Formula  Symmetry  Theory  Result  measured
Mg2HgS3  Cmc21  hybrid DFT (HSE06)  computed direct band gap 2.98 eV; computed E_g (with SOC) 2.97 eV; mass density 4.03 g/cm^3; signed distance to the hull of all other phases (positive above) 12 meV per atom  -
YNiSb  No. 216  r2SCANh  computed direct band gap 1.64 eV; computed E_g (with SOC) 0.63 eV; mass density 7.10 g/cm^3; signed distance to the hull of all other phases (positive above) -87 meV per atom  -
Sr(AsF6)2 (strontium hexafluoroarsenate)  No. 115  HSE06+D3  computed direct band gap 8.27 eV; computed E_g (with SOC) 8.25 eV; mass density 3.40 g/cm^3; signed distance to the hull of all other phases (positive above) 21 meV per atom  -
Mg2CdS3  Fdd2  hybrid DFT (HSE06)  computed direct band gap 3.57 eV; computed E_g (with SOC) 3.55 eV  -
Ge3TeSe2  Cm  hybrid DFT (HSE06)  computed direct band gap 0.74 eV  -
Y6MgSi2S14  No. 143  hybrid DFT (HSE06)  computed direct band gap 3.18 eV  Y6MgSi2S14 (hexagonal, P63): band gap 2.26 eV
CuMnCl3  Pnma  r2SCAN+U+rVV10  computed direct band gap 1.93 eV  -
BaMo(PO4)2  C2/m  DFT (r2SCAN)  computed direct band gap 0.69 eV; computed E_g (with SOC) 0.66 eV  -
LaAg3S3  No. 148  hybrid DFT (HSE06)  computed direct band gap 2.25 eV; computed E_g (with SOC) 2.23 eV  -
SrMg2N2  No. 164  hybrid DFT (HSE06)  computed direct band gap 2.95 eV; computed E_g (with SOC) 2.94 eV; mass density 3.83 g/cm^3; signed distance to the hull of all other phases (positive above) -22 meV per atom  -
YF3  P-3c1  hybrid DFT (HSE06)  computed direct band gap 10.09 eV  -
CdAsP  No. 33  hybrid DFT (HSE06)  computed direct band gap 2.20 eV  -